gas-phase reaction CH2NCCH → CHCNCH + H by ωB97M-V//PBE0-D3(BJ) → molar reaction enthalpy at 298 K 417.3 kJ mol⁻¹
gas-phase reaction Ru(EtCp)(dmpd) + H2 → Ru(EtCp)H + Hdmpd, dmpd: 2,4-dimethylpentadienyl by CCSD(T)//PBE0-D3(BJ) (remark: not checked against measurements) → enthalpy change of the reaction at 298 K 294.8 kJ mol⁻¹
gas-phase reaction VO(OtBu)3 → VO(OH)(OtBu)2 + Me2C=CH2 by ωB97M(2)//PBE0-D3(BJ) (remark: not checked against measurements) → enthalpy change of the reaction at 298 K 85.1 kJ mol⁻¹
gas-phase reaction Al(CH3)2Br → Al(CH3)2 + Br by r2SCAN-D4//PBE0-D3(BJ) (remark: not checked against measurements) → molar reaction enthalpy at 298 K 437.4 kJ mol⁻¹